{"formula": "Tc3RuO", "sg": "P-3m1", "xc": "r2SCAN", "formation energy from the elements [eV per atom]": -0.50}
{"formula": "Ca11ThC24", "sg": "Pm", "xc": "r²SCANh", "formation energy from the elements [eV per atom]": -0.13}
{"formula": "TiIr", "sg": "P4/mmm", "xc": "r2SCAN", "formation energy from the elements [eV per atom]": -0.93}
{"formula": "Nb2Mo2Al", "sg": "R-3m", "xc": "r2SCAN", "formation energy from the elements [eV per atom]": -0.16}
{"formula": "Y2Rh6B", "sg": "Fm-3m", "xc": "r2SCAN", "formation energy from the elements [eV per atom]": -0.75}
{"formula": "NaCa(BF4)(SO4)", "sg": "I-4m2", "xc": "r²SCAN+rVV10", "formation energy from the elements [eV per atom]": -2.78}
{"formula": "Sr3PbSe4", "sg": "I4/mmm", "xc": "r²SCAN+rVV10", "formation energy from the elements [eV per atom]": -1.96}
{"formula": "Sc2Te3", "sg": "P-31c", "xc": "r²SCAN+rVV10", "formation energy from the elements [eV per atom]": -1.44}
{"formula": "Ta28Sb5Se4", "sg": "P-42m", "xc": "r2SCAN", "formation energy from the elements [eV per atom]": -0.17}
{"formula": "Li2Pd2Be", "sg": "Pm", "xc": "r2SCAN", "formation energy from the elements [eV per atom]": -0.44}
{"formula": "MnB4", "sg": "Pnnm", "xc": "r2SCAN", "formation energy from the elements [eV per atom]": -0.23}
{"formula": "AuSb16F47", "sg": "Cm", "xc": "optB86b-vdW", "formation energy from the elements [eV per atom]": -2.32}
{"formula": "Rb2CdO2", "sg": "C2/c", "xc": "r2SCAN", "formation energy from the elements [eV per atom]": -1.24}
{"formula": "Ge3Te5", "sg": "P-3m1", "xc": "r2SCAN", "formation energy from the elements [eV per atom]": 0.05}
{"formula": "chalcopyrite MgSiP2", "xc": "r2SCAN", "formation energy from the elements [eV per atom]": -0.53}
{"formula": "CaLaGe3", "sg": "Cmcm", "xc": "PBEsol", "formation energy from the elements [eV per atom]": -0.70}
{"formula": "ZrTaRu2", "sg": "P4/mmm", "xc": "r2SCAN", "formation energy from the elements [eV per atom]": -0.52}
{"formula": "BaCuN", "sg": "C2/c", "xc": "r²SCAN+rVV10", "formation energy from the elements [eV per atom]": -0.52}
{"formula": "Co3Ni4Ga5", "sg": "P-3m1", "xc": "r2SCAN", "formation energy from the elements [eV per atom]": -0.26}
{"formula": "La9B3C6I5", "sg": "Pmmn", "xc": "r2SCAN", "formation energy from the elements [eV per atom]": -0.96}
{"formula": "PbBi4S7", "sg": "P-3m1", "xc": "r²SCAN+rVV10", "formation energy from the elements [eV per atom]": -0.46}
{"formula": "Zr2Fe3Ni", "sg": "R-3m", "xc": "r2SCAN", "formation energy from the elements [eV per atom]": -0.21}
{"formula": "monoclinic ZrO2", "sg": "P21/c", "xc": "r2SCAN", "formation energy from the elements [eV per atom]": -3.75, "experiment": "formation enthalpy = -1100.6 kJ/mol (baddeleyite)"}
{"formula": "Sc2MoSi2", "sg": "P4/mbm", "xc": "r2SCAN", "formation energy from the elements [eV per atom]": -0.69}